monoclinic HfO2 [P21/c], Os on Hf's site, net spin 0 μB at charge -2 and 1 μB at charge -3
functional: DD-r2SCAN
remark: a lower electronic state was found; one charge is never the lowest (negative U); such values missed their lab check
vertical photoionization energy for electron emission from charge state -3: 3.40 eV